When Fm-3m NbC(100)/C2/m AlNbO4(110) is calculated with r2SCAN+rVV10 with HSE06 band edges (remark: this method failed a lab check: a barrier's change between two metals on one substrate), the barrier height ΦBn is 1.31 eV and the barrier height ΦBp is 3.81 eV.
When Pm-3m PdCu3(111) deposited on Fm-3m InTe(111) is calculated with r2SCAN+rVV10, the ideal work of separation is 1.84 J m⁻², the smallest cross-interface atomic separation is 2.64 Å and the Φ(PdCu3) − Φ(InTe) is 0.876 eV.